Formula	Space group	Case	Theory	Remark	Result
NbSe2	-	2D form, isotropic in-plane strain of +0.75%	r2SCAN	without LO-TO splitting	highest optical phonon frequency at Γ 290 1/cm
trigonal Cd4S5TeZn2	P3m1	-	PBE0+D4	-	computed lowest direct bandgap 1.769 eV